DFT results

Cd1 Ga4 Ni1 O8 [R3m, No. 160]; r2SCAN+U; m_e*: 0.26 m_e
CaPb2O2Cl2 [C2/m]; r2SCAN+rVV10; m_e*: 0.53 m_e
Ag3VO4 [P-43n]; DFT-r2SCAN; m_e*: 1.30 m_e
Rb2W2O3(O2)4·3H2O [P-1, No. 2]; DFT-r2SCAN; m_e*: 49.00 m_e
MgSO4 [Pmn21]; DFT-r2SCAN; m_e*: 0.50 m_e
Fe3 Mg1 O12 P3 [P1, No. 1]; r2SCAN+U; m_e*: 36.00 m_e
Cu1 F3 [R-3c, No. 167]; DFT-r2SCAN; m_e*: 4.10 m_e
Cl6 Cu1 Rb2 Rh1 [Fm-3m, No. 225]; DFT-r2SCAN; m_e*: 0.47 m_e
ordered Sr0.5Ca0.5O [R-3m, No. 166]; DFT-r2SCAN; m_e*: 0.55 m_e
Ac1 Ba2 O6 Sb1 [R-3, No. 148]; DFT-r2SCAN; m_e*: 0.42 m_e
Dy1 Na1 S2 [R-3m, No. 166]; DFT-r2SCAN; m_e*: 0.54 m_e
C18H22N2O6 [C2]; r2SCAN+rVV10; m_e*: 24.00 m_e
PdCrO4 [Cmmm]; DFT-r2SCAN; m_e*: 0.92 m_e
Mo1 N3 Y1 [P2_1/m, No. 11]; DFT-r2SCAN; m_e*: 0.66 m_e
C14H20MnN2O14 [P-1, No. 2]; r2SCAN+U+rVV10; m_e*: 18.00 m_e
Ge4 O9 Sr1 [P321, No. 150]; DFT-r2SCAN; m_e*: 0.39 m_e